DFT results

Task: estimate the GGA-PBEsol result for TaWMoSi6 (I4mm).
Answer: DOS within ~0.4 eV of E_F 0.208 states/eV per atom

Q: What does WC give for cubic HfTaAl4 (F-43m, No. 216)?
A: The DOS within ~0.4 eV of E_F is 0.461 states/eV per atom.

Task: estimate the r²SCAN+rVV10 result for a Fe-for-Si substitution in hexagonal Ti5Si3 (1/12 substitution).
Answer: DOS within ~0.4 eV of E_F 0.728 states/eV per atom

Q: What does r²SCAN+D3(BJ) give for a neutral native S interstitial in monoclinic Pt3S2Se2Te2 (Cm, No. 8) (supercell size: 36 atoms)?
A: The DOS within ~0.4 eV of E_F is 0.229 states/eV per atom.

Q: What does GGA-PBEsol give for a neutral Al vacancy in TiCoAl2 (P4/mmm) (32-atom cell)?
A: The DOS within ~0.4 eV of E_F is 0.831 states/eV per atom.

Q: What does DFT-LDA give for P substituting for Ge in Si7C5Ge2 (Imm2) (1 in 4)?
A: The DOS within ~0.4 eV of E_F is 0.105 states/eV per atom.

Task: estimate the mBEEF result for Ti4CN3 (Cmmm).
Answer: DOS within ~0.4 eV of E_F 0.356 states/eV per atom

Task: estimate the GGA-PBEsol result for monoclinic Mg3Ir2Cu (C2/m, No. 12).
Answer: DOS within ~0.4 eV of E_F 0.301 states/eV per atom

Q: What does optB88-vdW give for Hf3ZrIn3 (P63/m)?
A: The DOS within ~0.4 eV of E_F is 0.735 states/eV per atom.

Q: What does r²SCAN give for a Te-for-Mo substitution in cubic perovskite BaMoO3 (Pm-3m, No. 221) (x_Te = 12.5%) (remark: doubtful: the cell's symmetry or starting geometry may have kept it from a lower structure)?
A: The DOS within ~0.4 eV of E_F is 0.374 states/eV per atom.

Task: estimate the HSE result for a neutral Ga vacancy (site 2 of 3) in MgY4Ga3 (P4/mmm) (32-atom cell).
Answer: DOS within ~0.4 eV of E_F 0.522 states/eV per atom

Task: estimate the r²SCAN result for orthorhombic HfAl3 (Fmmm, No. 69).
Answer: DOS within ~0.4 eV of E_F 0.323 states/eV per atom